Computed values

Q: What does DFT-HSE06 give for VCoSi (F-43m, cubic)?
A: The calculated widest gap near the Fermi level is 1.535 eV and the calculated gap between filled and empty levels is 1.535 eV.

Q: What does DFT-r2SCAN give for In4As2PSb (P-42m)?
A: The density is 5.381 g/cm³, the mean distance to the nearest neighbour is 2.637 Å, the lattice constant a is 6.176 Å, the lattice constant c is 6.162 Å, the mean distance from P to its 4 nearest neighbours is 2.600 Å and the mean distance from As to its 4 nearest neighbours is 2.661 Å.

Q: What does DFT-r2SCAN give for C_N (next to 1 In, 2 Sc and 3 Y) in ordered YSc0.5In0.5N2 (I-4m2, tetragonal) (1 out of 16) (remark: doubtful: it includes the strain energy of another functional's geometry)?
A: The substitution energy is 3.74 eV.

Q: What does DFT-PBE give for the NiCu2 (1 1 1) surface (Fm-3m, cubic) (12.7 Å thick film)?
A: The mean distance to the nearest neighbour is 2.353 Å, the distance between the film's outermost nuclei is 10.56 Å and the shortest distance between two atoms is 2.289 Å.

Q: What does RPBE give for the (100) surface of W2MoSi6 (C2/m) (15.6 Å film)?
A: The work function is 4.35 eV.

Task: estimate the PBE+D3(BJ) result for the ordered CdS0.2Se0.8 (1 0 0) surface (Imm2, orthorhombic) (8.7 Å thick film).
Answer: electron affinity 4.05 eV

Task: estimate the SCAN result for a film with its surfaces parallel to the (100) planes of Mg3H2Cl4 (roughly 7 angstroms thick, using the ordered phase's crystallographic axes, outermost chlorine atoms replaced by iodine).
Answer: ionization potential 5.90 eV

Q: What does DFT (LDA) give for the Cu2Sb-type MnAlGe (1 0 0) surface (9.6 Å thick film)?
A: The density of states within about 0.2 eV of the Fermi level is 0.631 states/eV per atom, the spin polarisation near the Fermi level is -17.84 % and the largest spin moment on one atom is 2.275 μB.

Q: What does DFT-PBE give for CoCuSi2 (Pmn2_1, orthorhombic)?
A: The formation energy is -0.21 eV per atom.

Q: What does LAK give for Ge_Ga in CrGaO3 (R3c, rhombohedral) (25% Ge-doped)?
A: The net spin moment of the cell is 12.99 μB and the largest spin moment on one atom is 3.224 μB.

Task: estimate the DFT-PBE result for CoNiCu (Imm2).
Answer: net magnetic moment 0.76 μB per atom

Task: estimate the DFT-PBEsol result for the gamma-TaNO (0 0 1) surface (6.4 Å thick film).
Answer: ionization potential 6.06 eV